First-principles data

## Cu (space group Fm-3m, No. 225), substitutional Ti-Ti pair on Cu sites, 108-site supercell
r2SCAN results
remark: this method missed its lab check on indium's pairs in Cu and Ag; the interaction reaches far, so further shells and periodic images may matter
Eb of the most stable configuration found (Eb > 0 for attraction): 0.111 eV

## WSi2 (space group I4/mmm, No. 139), Ag diffusion by exchange with a vacancy, on Si's site, paired with a vacancy of Si
PBEsol on r2SCAN geometries results
remark: not checked against measurements; activation energies built on it missed their lab check
in-plane migration barrier, (001) plane: 0.62 eV
upper bound on the 3D migration barrier: 1.77 eV
energy of the highest solute–vacancy exchange transition state above the lowest-energy solute–vacancy pair: 0.42 eV

## trimethylsiloxy-functionalized α-cristobalite SiO2(101) (2.4 OSiMe3 and 2.4 OH per nm²) with adsorbed SiH2Cl2, coverage 0.61 per nm², intact
r2SCAN+rVV10 results
remark: distant slab atoms move, so it may depend on the cell's size; one of several forms of this termination
slab deformation energy: 0.21 eV
adsorbate deformation energy: 0.04 eV
interaction energy between the distorted adsorbate and distorted surface: -0.70 eV
non-local dispersion part of the adsorption energy: -0.39 eV
adsorption-induced change in zero-point energy: 0.04 eV
maximum harmonic frequency of the adsorbate: 2359 1/cm

## gaseous InCl2(OCH2CF3), name: dichloro(2,2,2-trifluoroethoxo)indium
binary-encounter-Bethe (BEB) theory on Hartree-Fock orbitals with an ωB97M-V threshold results
remark: not checked against measurements
total cross section for ionization by electron impact at 100 eV: 16.7 Å²
total cross section for ionization by electron impact at 200 eV: 14.3 Å²
total cross section for ionization by electron impact at 500 eV: 9.03 Å²
total cross section for ionization by electron impact at 1000 eV: 5.65 Å²

## amorphous SiCN:H dielectric whose H atomic fraction is 39% (represented by Si36N22C28H54), reaction Si-C + CH3OH → Si-OCH3 + H-C of one molecule with one Si-C bond, at one 1.87 Å bond picked as typical, with the attacked Si bonded to 1 N and 3 C, and the leaving C to 2 H and 2 Si at angles of 105°, 113° and 117° to the bond, before the molecule comes
r2SCAN+rVV10 results
remark: the glass is a bond-switching model
partial charge of the attacked silicon from Bader analysis: 2.86 e
QTAIM charge of the leaving C atom: -1.46 e

## AlMe3 adsorbed on bare Ge(100), with buckled dimers (p(2×2)), coverage 0.78 per nm², intact
ωB97M-V//r2SCAN+rVV10 results
remark: the same calculation in r2SCAN+rVV10 missed its lab check; at best metastable, as a reacted form is lower in r2SCAN+rVV10
adsorption energy relative to ½ Al2Me6: -0.27 eV

## 4H-SiC(0001), with one OH on each top Si atom, etch step (*C)3Si(OH) + HF(g) + HF(g) → (*C)3SiF + HF(g) + H2O(g) (HF replacing OH, with a second HF as the proton's relay), 0.98 nm² cell
transition-state theory on ωB97M-V//r2SCAN+rVV10 results
remark: r2SCAN+rVV10 missed its lab check on barriers; on the hexagonally stacked one of this polytype's two terraces
log10 of the rate constant (s⁻¹) from the adsorbed state at 25 °C: -22.3
log10 of the rate constant (s⁻¹) from the adsorbed state at 250 °C: -7.9
log10 of the rate constant (s⁻¹) from the adsorbed state at 600 °C: -0.3

## bare (111)-oriented rhodium surface, O atom (bonded to H and C) of intact adsorbed EtCOOH, coverage 1.01 per nm²
r2SCAN+rVV10 results
O-H bond distance: 1.00 Å
O-C bond distance: 1.31 Å
vertical position with respect to the top non-H surface atom prior to adsorption: 3.0 Å